HSE06 ΔSCF on r²SCAN+rVV10 geometries run on β-Si3N4(0001) (6.0 NH2/nm², 6.0 NH/nm²), Si atom (in C4H13N2Si; bonded to H and 2 N, and to N of the surface) of the adsorbed product of the step N-SiH2(NHtBu)* + NH2 → N-SiH(NH2)(NHtBu)* + H (earlier: SiH2(NHtBu)2 binds at N-H and loses NHtBu as tBuNH2), θ = 0.67 nm⁻² (remark: its lab check passed, but had no case like this; the product may have lower forms) finished: Si 2p3/2 binding energy (referenced to the vacuum level of the adsorbate-free surface, calibrated to one measured line) = 105.13 eV, Si 2p3/2 BE shift from the substrate signal = 0.46 eV
HSE06 ΔSCF on r²SCAN+rVV10 geometries run on bare Ge(100), with buckled dimers (p(2×2)), Si atom (in Cl2Si; bonded to 2 Cl, and to 2 Ge of the surface) of the adsorbed product of the step SiCl3* → SiCl2* + Cl* (earlier: Si2Cl6 dissociates at its bond to SiCl3; SiCl3 = trichlorosilyl), coverage 0.78 per nm² (remark: its lab check passed, but had no case like this; the product may have lower forms) finished: Si 2p3/2 binding energy (referenced to the vacuum level of the adsorbate-free surface, calibrated to one measured line) = 105.96 eV
r²SCAN ΔSCF on r²SCAN+rVV10 geometries run on bare Si(111), with adatoms and rest atoms (2×2), surface Si atom (bonded to 3 Si, and to C of the adsorbate; 1.1 Å below the adsorbate-free surface's top heavy atom) beside intact adsorbed acetic acid, coverage 0.65 per nm² (remark: the real surface's full reconstruction is left out; at best metastable, as a reacted form is lower; a bond of the surface opens) finished: Si 2p3/2 binding energy (referenced to the vacuum level of the adsorbate-free surface, calibrated to one measured line) = 104.29 eV, Si 2p3/2 BE shift from the substrate signal = 0.22 eV, initial-state contribution to the Si 2p3/2 core-level shift relative to the substrate peak = 0.03 eV, Si 2p3/2 core-level shift from the substrate line (final-state part only) = 0.19 eV
HSE06 ΔSCF on r²SCAN+rVV10 geometries run on Si0.5Ge0.5(100)-(2×1), with one H on each dimer atom, surface Si atom (bonded to H, 2 Si and Ge, and to B of the adsorbate; 0.2 Å below the adsorbate-free surface's top heavy atom) beside intact adsorbed BH3, coverage 0.82 per nm² (remark: its lab check passed, but had no case like this; one random arrangement of the alloy) finished: Si 2p3/2 binding energy (referenced to the vacuum level of the adsorbate-free surface, calibrated to one measured line) = 104.93 eV, Si 2p3/2 BE shift from the substrate signal = 0.93 eV
PBEsol ΔSCF on r²SCAN+rVV10 geometries run on Ru(0001)-p(2×2)-O (θ = 1/4, hcp sites), Si atom (bonded to 2 H and 2 N) of intact adsorbed SiH2(NHtBu)2, θ = 0.57 nm⁻² (remark: its lab check passed, but had no case like this; at best metastable, as a reacted form is lower) finished: Si 2p3/2 core-level binding energy relative to E_F (calibrated against one experimental peak) = 100.67 eV
r²SCAN ΔSCF on r²SCAN+rVV10 geometries run on fluorinated ZnO(10-10) surface of wurtzite, 11.9 F per nm², Si atom (bonded to N and 3 C) of intact adsorbed SiMe3(NMe2), θ = 0.75 nm⁻² (remark: its lab check passed, but had no case like this; the surface is metastable, as it has a lower form; a bond of the surface opens) finished: Si 2p3/2 binding energy (referenced to the vacuum level of the adsorbate-free surface, calibrated to one measured line) = 107.31 eV
r²SCAN ΔSCF on r²SCAN+rVV10 geometries run on clean 4H-SiC (11-20), surface Si atom (bonded to 3 C, and to C and Zn of the adsorbate; level with the adsorbate-free surface's top heavy atom) beside reacted ZnEt2 (split into C2H5Zn (on C and Si) and C2H5 (on Si)), θ = 0.93 nm⁻² (remark: its lab check passed, but had no case like this; other products may be lower) finished: Si 2p3/2 binding energy (referenced to the vacuum level of the adsorbate-free surface, calibrated to one measured line) = 105.31 eV, Si 2p3/2 BE shift from the substrate signal = -0.23 eV, initial-state contribution to the Si 2p3/2 core-level shift relative to the substrate peak = -0.41 eV, Si 2p3/2 core-level shift from the substrate line (final-state part only) = 0.18 eV
PBEsol ΔSCF on r²SCAN+rVV10 geometries run on clean (100) surface of TiN, Si atom (bonded to 4 O, and to N of the surface) of intact adsorbed Si(OEt)4, θ = 0.86 nm⁻² (remark: its lab check passed, but had no case like this; the hole is probably overscreened in this small cell) finished: Si 2p3/2 core-level binding energy relative to E_F (calibrated against one experimental peak) = 102.82 eV